Within hybrid DFT (HSE06), a substitutional nitrogen impurity (N_O) in low-density (5.24 g cm⁻³) amorphous InGaZnO₄ (average of 5 substituted O sites with 2 Ga and 1 Zn neighbors) (remark: a learned potential made the glass; not checked against measurements, and a related check on crystals missed) is found to have an O vacancy filling energy relative to ½N₂ (q = 0 empty, q = -1 filled, E_F at the CBM, negative if exothermic) of 0.34 eV.
Within rev-vdW-DF2, the AlH(CH₃)₂Cl* + Rh(CO)₂* → Rh(CH₃)(CO)₂* + AlH(CH₃)Cl* step on the (110) surface of RhAl with mixed Al/Rh termination (remark: this method puts whole depositions too far uphill; a bond is so stretched that an adsorbate may be little more than its pieces) is found to have a reaction energy at infinite separation of the adsorbed species of 0.20 eV.
Pca2₁ HfO₂ with 3.12% Sr on cation sites, compensated by vacancies on 1.56% of O sites ((111) film, in-plane biaxial strain -2%, a single quasi-random Hf₃₁SrO₆₃ configuration) was studied in HSE06 on r2SCAN+rVV10 geometries (remark: not checked against measurements), where its theoretical band gap (counting any defect levels) equals 5.3 eV.
Within ωB97M-V//ωB97X-D3(BJ), the reaction RhFCl₂(g) + e⁻ → RhCl₂⁺(g) + F(g) + 2e⁻ (remark: not checked against measurements; a ground state's spin is unsure) is found to have a thermochemical reaction threshold ΔE(0 K) of 13.07 eV.
Pd in an interstitial position in w-aluminium nitride (most stable configuration on the diffusion path) was studied in DFT (r2SCAN) (remark: not checked against measurements), where its lowest principal value of the force dipole tensor at defect charge q = 0 (positive when it dilates the crystal) equals 20.1 eV, its intermediate eigenvalue of the elastic dipole tensor in charge state 0 (positive for lattice expansion) equals 21.4 eV and its highest principal component of the elastic dipole tensor, P_max (charge state 0, positive for expansion of the host) equals 26.2 eV.
Fe on Ga's site in β-Ga2O3 (C2/m) (charge +1, spin 2, on the Ga site with 6 O at a mean 2.00 Å, about C1 symmetry, nucleus: O with 1 Fe at 1.84 Å and 2 Ga at 1.90 to 2.06 Å, 1.84 Å from the atom with the most spin) was studied in hybrid DFT (HSE06) (remark: the ground state is unsure), where its ¹⁷O hyperfine coupling (A_xx + A_yy + A_zz)/3 equals -7.11 MHz, its ¹⁷O axial hyperfine parameter b with A∥ = a + 2b equals 4.27 MHz, its ¹⁷O NQCC equals 5.99 MHz, its electric field gradient asymmetry parameter equals 0.88, its spin density integrated over the atom's Voronoi cell equals 0.035 electrons and its s-orbital spin population in the atom's PAW sphere equals 0.003 electrons.
the aqueous [VCl₂(H₂O)₄]⁺ ion (octahedral structure, 2S + 1 = 3) was studied in B3LYP-D4/C-PCM with no outer waters, where its distance from the most positive H to its bonded O atom equals 0.973 Å, its zero-point energy correction equals 267.4 kJ/mol and its CN(V) equals 6.
polar orthorhombic (Pca21) ZrO2 with Al on 3.12% of the cation sites and Ta on 3.12% of the cation sites (stress-free, one quasi-random Zr30AlTaO64 cell, uniform polarization reversal with oxygen crossing the cation planes, through Pbcm) was studied in HSE06 on r2SCAN+rVV10 geometries, where its theoretical band gap (at the transition state) equals 5.2 eV.
Within r2SCAN+rVV10, the etch step (*O)2SiF2 + CF4(g) → (*O)SiF3 + *OCF3 (CF4 breaking the Si-O back bond) on low-quartz SiO₂ (0001) surface covered with geminal silanols at 9.7 OH groups per nm² (1.44 nm² surface cell) (remark: charges from the smooth valence density) is found to have a total Bader charge of the gas-derived atoms at the transition state of -0.10 e and a net Bader charge on the atoms originating from the gas, with the products adsorbed of -0.31 e.
Within PBEsol on r2SCAN geometries, a substitutional Pt impurity at the Zr site in zirconium(III) nitride (Fm-3m) (remark: not checked against measurements) is found to have a defect formation energy of dissolved Pt, chemical potentials fixed by bulk Pt and bulk Zr of 5.76 eV.
The reaction Hf(NMe2)4 → Hf(NMe2)3* + NMe2* (Hf(NMe2)4 = tetrakis(dimethylamido)hafnium) at a full inhibitor layer of 3-hexyne (bound by hexyne → C6H9* + ½ H2; 3.4 per nm²) on W (110), bare (cell footprint 1.48 nm², gas pressure set to 10 Pa) was studied in transition-state theory on optB88-vdW//r2SCAN+rVV10 (remark: not checked against measurements; from a constrained structure, not a true saddle; with estimated vibrations), where its log10(k/s⁻¹) from the adsorbed state at 250 °C equals -27.7.
The reaction Si-CH3 + HF → Si-F + CH4 of one molecule with one Si-CH3 bond in carbon-doped oxide (SiCOH) with one CH3 per Si (amorphous Si₂₂C₂₂O₃₃H₆₆ model) (3 typical bonds, averaged) was studied in rev-vdW-DF2 on r2SCAN+rVV10 geometries (remark: barely checked against measurements; the glass is a bond-switching model; probably about 0.2 eV too low, to judge by coupled cluster on molecules), where its energy of the activated complex relative to the free gas and the bare glass equals 1.46 eV and its transition-state energy above the molecule's lowest state beside the bond equals 1.92 eV.
Within transition-state theory on rev-vdW-DF2//r2SCAN+rVV10, the reaction MoOCl4* + H2 → MoHOCl3* + HCl on a-Ta₂O₅ (4.7 OH nm⁻²) with coadsorbed MoCl₄* + Cl* from MoCl₅ (one surface O abstracted by Mo in the relaxed structure) (cell footprint 1.27 nm², gas pressure set to 10 Pa) (remark: not checked against measurements; one patch of a glass that a learned potential made; the precursor's own reaction is doubtful; the reference surface relaxed to a lower form; the slab has a lower form) is found to have an Arrhenius activation energy for reaction from the adsorbed state (250 °C) of 1.15 eV, a log10(k/s⁻¹) from the adsorbed state at 250 °C of -1.0, a decadic logarithm of the reverse reaction rate constant, k in s⁻¹, at 250 °C of 9.4, an E_a,des of the gaseous product at 250 °C (Arrhenius) of 0.37 eV, a log10(k_des/s⁻¹) of the gaseous product at 250 °C of 11.6 and a log10 of the reaction probability at 250 °C of -13.8.
gas-phase elimination of atomic oxygen from VOCl⁺ yielding VCl⁺ was studied in ωB97M-V//ωB97X-D3(BJ) (remark: not checked against measurements; unsure, as CCSD(T) disagrees), where its energy of dissociation at 0 K equals 4.79 eV.
gaseous Zr(OiPr)2 (name: diisopropoxozirconium) was studied in ωB97M-V//ωB97X-D3(BJ) (remark: a ground state's spin is unsure; spin-contaminated), where its electronic energy difference (triplet minus singlet) equals 0.13 eV.
Within transition-state theory on rev-vdW-DF2//r2SCAN+rVV10, tricarbonyl(trimethylenemethane)ruthenium adsorbed on a full inhibitor layer of (dimethylamino)trimethylsilane (bound by SiMe3(NMe2) → SiC5H14N* + ½ H2; 2.0 per nm²) on Co (0001), bare (1.47 nm² supercell) (remark: not checked against measurements; it binds more strongly between the inhibitors; rates may be too high at low temperature; with estimated vibrations) is found to have a log10 of the rate coefficient for molecular desorption in s⁻¹ at 150 °C of 12.1.
Within r2SCAN-D4//ωB97X-D3(BJ), the homogeneous gas reaction in which IrCl(CO)₃ and Zn(C₂H₅)₂ swap ligands to yield Ir(C₂H₅)(CO)₃ and Zn(C₂H₅)Cl (remark: not checked against measurements) is found to have an enthalpy change of the reaction at 298 K of -51.5 kJ/mol.
Within hybrid DFT (HSE06), a Si dangling bond (backed by two O and one Si) with As in place of the Si near the interface of SiO2 on Si(110) (1.4 Å into the amorphous SiO2 from interface 1) (remark: one site in one model; shallow levels aren't counted) is found to have a stable charge state throughout the Si band gap of 0.00 e.
A free-standing (10-10) slab, 0.56 nm thick, of dipalladium silicide (P-62m) (7 atomic layers, Pd termination top and bottom, bulk-truncated d_12(Pd–Si) = 0.34 Å) was studied in RPBE on rescaled r2SCAN geometries (remark: not checked against measurements), where its energy per atom relative to the bulk crystal at 0 K equals 0.386 eV atom⁻¹ and its (E − E_bulk)/A at 0 K (A the nominal surface area) equals 1.19 J m-2.
F⁻-induced Si–O bond scission in the SiO₂ model cluster Si(OSiH₃)₂(OCH₃)-OSiH₃ in water (3 added explicit waters, c(etchant) = 1 mol/L, along the associative path) was studied in r2SCAN-D4/SMD//B3LYP-D4 (remark: this method missed its lab check; the change with temperature is unreliable), where its log10 of the Eyring rate constant per bond (s⁻¹) at 80 °C and 1 M etchant equals 0.1.
the gas-phase dissociative ionization e⁻ + CoF(CO)3 → Co(CO)3⁺ + F + 2 e⁻ was studied in B2GP-PLYP-D3(BJ)//ωB97X-D3(BJ) (remark: not checked against measurements; a ground state's spin is unsure; spin-contaminated), where its thermochemical reaction threshold ΔE(0 K) equals 11.21 eV.
Within DFT (r2SCAN), ZnO (P63mc) (wurtzite structure, in shear on (11-20) along [0001], other stresses relaxed) is found to have a shear stress based on instantaneous area at a shear strain γ of 21% of 7.95 GPa and a shear stress based on instantaneous area at a shear strain γ of 24.5% of 9.08 GPa.
Within PBE0-D3(BJ)//ωB97X-D3(BJ), the gas-phase dissociation BMe(NMe2)2 → B(NMe2)2 + CH3 (remark: not checked against measurements) is found to have an energy required to break the bond at T = 0 K of 4.13 eV.
Si-Si bond cleavage in Si(SiH₃)₂(OH)-SiH₃ (a cluster model of silicon) by F⁻ in aqueous solution (6 added explicit waters, c(etchant) = 1 mol/L, along the associative path) was studied in PBE0-D3(BJ)/SMD//B3LYP-D4 (remark: this method missed its lab check), where its free energy of the pre-reaction complex with respect to the isolated reactants at 25 °C equals 10.4 kJ/mol, its Gibbs free energy change at 25 °C from the separated reactants to transition state 1 (Si-F bond-forming step) equals 52.3 kJ/mol, its ΔG of the first intermediate (adduct) vs. separated reactants at 25 °C equals 34.0 kJ/mol, its ΔG of the second intermediate vs. separated reactants (bond broken, new group bound to the center, 25 °C) equals 57.1 kJ/mol and its G_rel of the product complex (25 °C, reference: infinitely separated reactants) equals -48.5 kJ/mol.